- ordered RbTe0.5S0.5 (Pnma): r²SCAN+rVV10 VB1–VB2 splitting 0.15 eV
- SrPb5S6 (C2/m): r²SCAN+rVV10 VB1–VB2 splitting 0.31 eV